- TiVC (I-42d), (112) surface: r²SCAN surface energy 2.9 J/m²
- magnesium thiocyanate (Mg(SCN)2) (C2/c): HSE06 average volume per atom 19 Å3/atom
- CuSi35C36 (P3m1): r²SCAN net spin moment 0.0 μB/atom
- pyrochlore terbium titanate: HSE06 (remark: 4f levels left out) calculated minimum vertical gap between the valence and conduction bands 4.51 eV, calculated Eg (with SOC) 4.50 eV
- Ac6OsO12 (R-3): r²SCAN average volume per atom 18 Å3/atom
- V54N (P4/mmm), no spin: r²SCAN calculated E_gap 0.0 eV
- ThTcBr (R-3m): r2SCAN+rVV10 formation energy per atom -1.0 eV/atom
- Rb3Bi2I6Br3 (P-3m1), (01-11) surface: r2SCAN+rVV10 (remark: perhaps lowered by a distortion) surface energy 0.2 J/m²
- hcp hafnium: r²SCAN r²SCAN ΔE_ads(F) -3.033 eV
- InHf3N2 (P63/mmc): PBEsol formation energy per atom -1.4 eV/atom
- CdMnI4 (C2/m), (100) surface: HSE06, as a correction to r2SCAN+rVV10 HSE06 ionization potential 6.57 eV, electron affinity χ calculated with HSE06 3.90 eV
- TiV3C (Pnma), (001) surface: r²SCAN WF 3.8 eV
- TiGeTe4 (Cmc21), (010) surface: r2SCAN+D4 surface energy 0.1 J/m²
- Cs24Pr7YSb16O48 (P-3m1): r²SCAN (remark: 4f moments left out) net spin moment 0.0 μB/atom
- CuMg3O4 (Pm-3m): r²SCAN (remark: the magnetic order is undecided) net spin moment 0.0 μB/atom
- La2NHCl2 (Ibam): HSE06 formation energy per atom -2.0 eV/atom
- BiTaO4 (P-1), interstitial S: r2SCAN, against HSE06's band edges donor ionization energy ΔED from the conduction band edge 2.12 eV, acceptor transition level relative to the valence band maximum 2.05 eV, depth of the deepest CTL from the closest band edge 2.05 eV
- RbYTe2 (P63/mmc): an optimally tuned hybrid (PBE-based, with a spin-orbit correction) calculated difference between the minimum direct gap and the fundamental gap with the optimally tuned hybrid functional 0.95 eV
- ZrPd6Zn (P4/mmm), (100) surface: r²SCAN surface energy 1.6 J/m²
- Ti4GaC2 (Cmcm): r²SCAN (remark: −2.95 eV on another face) r²SCAN ΔE_ads(N) -2.60 eV
- Ba3(PSe4)(PO4) (P-1), (001) surface: r²SCAN ionization potential (IP) 5.2 eV
- NiGeO3 (R-3), (10-17) surface: r2SCAN+U+rVV10 surface energy 1.5 J/m²
- SnSiO3 (P2/c), Br replacing O (Br_O): the study of a defect in HSE06 (with r2SCAN's lattice and size correction) donor level below the CBM (HSE06) 1.07 eV, defect acceptor ionization energy EA − EV calculated with HSE06 2.40 eV, deepest defect transition level measured from the nearer of the VBM and CBM (HSE06) 1.07 eV
- Y2Ir3Si4 (Cmce): r²SCAN net spin moment 0.0 μB/atom